Calculated properties

4H-barium ruthenate [P63/mmc], (0001)-plane biaxial strain: +3%; DFT (PBEsol) (remark: doubtful); DOS near EF (about ±0.4 eV): 0.631 states/eV per atom
Ta8C5 [R-3m]; r2SCAN meta-GGA; DOS near EF (about ±0.4 eV): 0.412 states/eV per atom
Si7C6Ge [R3m], 8 GPa; rSCAN; DOS near EF (about ±0.4 eV): 0.096 states/eV per atom
Sn5CdO6 [P4mm], on the lattice of Sn5ZnO6; r²SCAN+D3(BJ); DOS near EF (about ±0.4 eV): 0.144 states/eV per atom
ZrTi6PtSi8 [Pm], uniaxial strain ε = +1.5% along [001]; DFT (PBEsol); DOS near EF (about ±0.4 eV): 0.518 states/eV per atom; elastic strain energy: 1.011 meV/atom; tension-positive uniaxial stress: 1.506 GPa
Ag12Sn3Sb [Pmm2], uniaxial strain ε = +1.5% along [100]; DFT (PBEsol); DOS near EF (about ±0.4 eV): 0.258 states/eV per atom; elastic strain energy: 1.085 meV/atom; tension-positive uniaxial stress: 1.207 GPa
C2Ge3Si7 [Cm]; TPSS; DOS near EF (about ±0.4 eV): 0.138 states/eV per atom
CaPdCoP2 [I-4m2]; r2SCAN meta-GGA; DOS near EF (about ±0.4 eV): 0.377 states/eV per atom; max. atomic spin moment ms: 1.487 μB
ZnIn2P2I2 [R3m]; rVV10; DOS near EF (about ±0.4 eV): 0.340 states/eV per atom
Zr2Ni2ZnGe [Amm2], uniaxial strain ε = +1% along [010]; DFT (PBEsol); DOS near EF (about ±0.4 eV): 1.027 states/eV per atom; max. atomic spin moment ms: 0.001 μB
NiAuIn [P3m1]; DFT (PBE); DOS near EF (about ±0.4 eV): 0.484 states/eV per atom
Y3FeB7 [Cmcm]; WC; DOS near EF (about ±0.4 eV): 0.277 states/eV per atom
NiGe2 (nickel digermanide) [Cmce], ε_biax = +2% in the (001) plane, all other strains zero; rVV10; DOS near EF (about ±0.4 eV): 0.391 states/eV per atom
CoIr2Ni5Si8 [Pm]; revTPSS; DOS near EF (about ±0.4 eV): 0.296 states/eV per atom
PdNi [Pmmn], no spin; DFT-LDA (remark: doubtful); DOS near EF (about ±0.4 eV): 1.872 states/eV per atom
TiCo2NiSi2 [Pmc21], uniaxial strain ε = -3% along [100]; DFT (PBEsol); DOS near EF (about ±0.4 eV): 0.668 states/eV per atom; elastic strain energy: 4.660 meV/atom; tension-positive uniaxial stress: -4.363 GPa
PbSi2 [P3m1]; revPBE; DOS near EF (about ±0.4 eV): 0.211 states/eV per atom
hexagonal close-packed metallic lithium; DFT (PBEsol); DOS near EF (about ±0.4 eV): 0.469 states/eV per atom; energy relative to the face-centred cubic (fcc) structure: 0.52 meV/atom
Au4NiAgSn6 [P3m1]; DFT (PBE); DOS near EF (about ±0.4 eV): 0.384 states/eV per atom
WHfSe4 [Pmn21]; rev-vdW-DF2; DOS near EF (about ±0.4 eV): 0.523 states/eV per atom
Mn2FeTe3 [R32], (0001)-plane biaxial strain: -0.75%; r2SCAN meta-GGA; DOS near EF (about ±0.4 eV): 0.695 states/eV per atom; spin polarization ratio near the Fermi energy: -23.38 %; max. atomic spin moment ms: 4.041 μB
NbTi3O8 [C2/m], (100)-plane biaxial strain: +1.2%; r2SCAN meta-GGA (remark: doubtful: the average over energy may be far from the value at the Fermi level itself, and can even change the other way); DOS near EF (about ±0.4 eV): 0.368 states/eV per atom
Nb5Ge3 [I4/mcm], +2% biaxial strain in the (001) plane; SCAN; DOS near EF (about ±0.4 eV): 0.419 states/eV per atom
TaW2MoSe8 [Pmm2]; rev-vdW-DF2; DOS near EF (about ±0.4 eV): 0.258 states/eV per atom
SbAlPAs [Pmm2]; LAK; DOS near EF (about ±0.4 eV): 0.244 states/eV per atom
CuMn4O8 [R-3m]; DFT (PBEsol) (remark: doubtful); DOS near EF (about ±0.4 eV): 0.395 states/eV per atom; spin polarization ratio near the Fermi energy: -72.71 %
Hf3ScTi4Si8 [Pm], (001)-plane biaxial strain: +1.6%; DFT (PBE); DOS near EF (about ±0.4 eV): 0.417 states/eV per atom
Pb2Si6C7Ge [P3m1], -1.2% biaxial strain in the (0001) plane; DFT-LDA; DOS near EF (about ±0.4 eV): 0.122 states/eV per atom; elastic strain energy: 4.888 meV/atom; average in-plane stress (tensile positive): -4.943 GPa
AuCu5Sn6 [P-3m1]; DFT (PBEsol); DOS near EF (about ±0.4 eV): 0.321 states/eV per atom
fcc nickel, alternating spin-up and spin-down (111) planes; DFT-LDA (remark: doubtful); DOS near EF (about ±0.4 eV): 2.183 states/eV per atom
CoNi7SiGe7 [Cm]; DFT-LDA (remark: doubtful: the average over energy may be far from the value at the Fermi level itself, and can even change the other way); DOS near EF (about ±0.4 eV): 0.320 states/eV per atom
NbZrSi2O8 [I-4m2], uniaxial strain ε = +1.2% along [001]; DFT (PBEsol); DOS near EF (about ±0.4 eV): 0.250 states/eV per atom; elastic strain energy: 1.854 meV/atom; tension-positive uniaxial stress: 4.696 GPa